Simulation summary

| Compound | Symmetry | System | Functional | Remark | Result |
|---|---|---|---|---|---|
| CuSn2Sb3 | Cm | +0.5% biaxial strain in the (001) plane | r2SCAN meta-GGA | - | DOS near E$_{F}$ (about ±0.4 eV) 0.197 states/eV per atom; energy difference ΔE with respect to the unstrained lattice 0.441 meV/atom; average in-plane normal stress (+ tensile, − compressive) 0.495 GPa |
| Ba₂HfBiO₆ | P2₁/c, monoclinic | on the lattice of Sr2HfBiO6 | GGA-PBEsol | - | DOS near E$_{F}$ (about ±0.4 eV) 0.191 states/eV per atom |
| Al$_{9}$Cu$_{2}$ | P2$_{1}$/c | [010]–[100] shear strain: +6.75% | GGA-PBEsol | - | DOS near E$_{F}$ (about ±0.4 eV) 0.350 states/eV per atom; τ$_{shear}$ 2.550 GPa |
| Si$_{2}$W | Pnma | - | r2SCAN meta-GGA | - | DOS near E$_{F}$ (about ±0.4 eV) 0.093 states/eV per atom |
| Cu$_{9}$FeZn$_{2}$ | P4/mmm | - | GGA-PBEsol | - | DOS near E$_{F}$ (about ±0.4 eV) 0.546 states/eV per atom; degree of spin polarisation around E$_{F}$ -39.34 %; maximum atom-resolved spin moment 2.684 μB |
| Ga$_{2}$Pd$_{3}$SnSr$_{3}$ | Cm | - | optB88-vdW | - | DOS near E$_{F}$ (about ±0.4 eV) 0.459 states/eV per atom |
| Cs2KVBr6 | Fm-3m | spins ferromagnetic | DFT-LDA | doubtful: the average over energy may be far from the value at the Fermi level itself, and can even change the other way | DOS near E$_{F}$ (about ±0.4 eV) 0.412 states/eV per atom |
| Ga$_{2}$Ni$_{3}$Sc | P6$_{3}$/mmc | under uniaxial strain of -2% in the [0001] direction | HSE06 hybrid DFT | - | DOS near E$_{F}$ (about ±0.4 eV) 0.333 states/eV per atom; energy difference ΔE with respect to the unstrained lattice 2.615 meV/atom; uniaxial stress (tension positive) -3.447 GPa |
| CoMo$_{2}$NiSi$_{2}$ | F$\bar{4}$3m | - | GGA-PBEsol | - | DOS near E$_{F}$ (about ±0.4 eV) 1.178 states/eV per atom |
| CuPbSe$_{3}$Sn | P2$_{1}$/m | - | GGA-PBEsol | - | DOS near E$_{F}$ (about ±0.4 eV) 0.369 states/eV per atom |
| MnPd$_{9}$Ta$_{2}$ | I4/mmm | under uniaxial strain of +2.4% in the [100] direction | HSE06 hybrid DFT | not the ground state | DOS near E$_{F}$ (about ±0.4 eV) 0.384 states/eV per atom; degree of spin polarisation around E$_{F}$ 13.38 %; maximum atom-resolved spin moment 4.572 μB; uniaxial stress (tension positive) 5.127 GPa |
| CoPt$_{7}$ | I4/mmm | - | rMS-RPBEl | not the ground state | DOS near E$_{F}$ (about ±0.4 eV) 1.211 states/eV per atom; maximum atom-resolved spin moment 2.253 μB |
| Li$_{2}$MgS$_{6}$Y$_{3}$ | C2/m | [001]–[010] shear strain: +2.25% | rMS-RPBEl | - | DOS near E$_{F}$ (about ±0.4 eV) 0.228 states/eV per atom |
| Si3C2Ge | Cm | -0.75% biaxial strain in the (001) plane | r2SCAN meta-GGA | - | DOS near E$_{F}$ (about ±0.4 eV) 0.127 states/eV per atom |
| Zr3P | I-4 | - | GGA-PBEsol | - | DOS near E$_{F}$ (about ±0.4 eV) 0.860 states/eV per atom |
| AuInNi$_{2}$ | P4/mmm | - | MGGAC | - | DOS near E$_{F}$ (about ±0.4 eV) 0.509 states/eV per atom |